Crystal & Symmetry & System & Method & Remark & Result \\
\hline
Ti3SiN2(10-10) surface & P63/mmc & - & RPBE & - & adsorption energy of H by RPBE -0.14 eV \\
V8GeSi9As6(001) surface & Pmm2 & - & RPBE & - & adsorption energy of H by RPBE -0.12 eV; adsorption energy of S by RPBE -0.88 eV; adsorption energy of H less that of S by RPBE 0.76 eV \\
Nb3Sn2B4(001) surface & Immm & slab: large & RPBE & - & adsorption energy of H by RPBE 0.24 eV \\
AgReTe4(100) surface & P21/c & slab: large & RPBE & - & adsorption energy of H by RPBE 0.31 eV; adsorption energy of Cl by RPBE -0.19 eV; adsorption energy of H less that of Cl by RPBE 0.50 eV \\
ScNiB3(0001) surface & R-3m & - & RPBE & - & adsorption energy of H by RPBE 0.10 eV; adsorption energy of OH by RPBE 0.51 eV; adsorption energy of H less that of OH by RPBE -0.41 eV \\
MnIrBi4(102) surface & P21212 & slab: large & RPBE & - & adsorption energy of H by RPBE -0.10 eV; adsorption energy of S by RPBE -0.32 eV; adsorption energy of H less that of S by RPBE 0.22 eV \\
PrPtSb(10-11) surface & P-6m2 & - & RPBE & - & adsorption energy of H by RPBE -0.52 eV \\
Ca6Ni2Zn3As6(0001) surface & P-62m & - & RPBE & relaxed again to a volume 9% larger than its try's & adsorption energy of H by RPBE -0.88 eV \\